DFT results

MnCr2O4 (space group Fd-3m) by r²SCAN => ΔE = E(FM) − E(lowest order, noncollinear included) 48 meV per magnetic atom
yttrium manganese iron oxide Y$_{2}$MnFeO$_{6}$ (space group P2$_{1}$/c, No. 14) by r2SCAN+U => ΔE = E(FM) − E(lowest order, noncollinear included) 80 meV per magnetic atom
dolerophanite (Cu$_{2}$O(SO$_{4}$)) by r²SCAN => ΔE = E(FM) − E(lowest order, noncollinear included) 12 meV per magnetic atom
calcium iron oxide CaFeO$_{3}$ (space group Pnma, No. 62) by r²SCAN => ΔE = E(FM) − E(lowest order, noncollinear included) 0.0 meV per magnetic atom